r2SCAN+SOC predicts that PdSnSe2 [R-3m] has a density of states within about 0.2 eV of the Fermi level of 0.585 states/eV per atom and a mean Fermi velocity of 6.744 10⁵ m/s.
MS-PBEl predicts that a (001) surface slab of TiZrSi (roughly 7 angstroms thick, using the ordered phase's crystallographic axes, outermost zirconium atoms replaced by hafnium) has a density of states within about 0.2 eV of the Fermi level of 0.920 states/eV per atom.
vdW-DF-cx predicts that a (112̄0) surface slab of NiLaSi₂ (roughly 8 angstroms thick, using the ordered phase's crystallographic axes, outermost lanthanum atoms replaced by yttrium) has a density of states within about 0.2 eV of the Fermi level of 0.433 states/eV per atom.
rev-vdW-DF2 predicts that a (110)-oriented inverse Heusler GaFeMn₂ surface [F4̄3m] (slab thickness = 8.0 Å) (remark: doubtful) has a density of states within about 0.2 eV of the Fermi level of 1.200 states/eV per atom, a spin polarisation near the Fermi level of 16.23 % and a largest spin moment on one atom of 2.773 μB.
DFT-r2SCAN predicts that a (100)-oriented TiHf₅N₅ surface [C2/m] (slab thickness = 14.1 Å) has a density of states within about 0.2 eV of the Fermi level of 0.413 states/eV per atom.
DFT-HSE06 gives a (110)-oriented Ni₅Pt₄Mn surface [P4/m] (slab thickness = 8.4 Å) a density of states within about 0.2 eV of the Fermi level of 0.279 states/eV per atom.
r2SCAN-L gives a (110)-oriented CuRu₂Sc₃ surface [P4/mmm] (slab thickness = 6.8 Å) (remark: doubtful) a density of states within about 0.2 eV of the Fermi level of 0.889 states/eV per atom.
DFT-PBEsol gives a (0001) surface slab of Pd₃Hf (roughly 12 Å in thickness, outermost Pd sites occupied by Ag) a density of states within about 0.2 eV of the Fermi level of 0.392 states/eV per atom.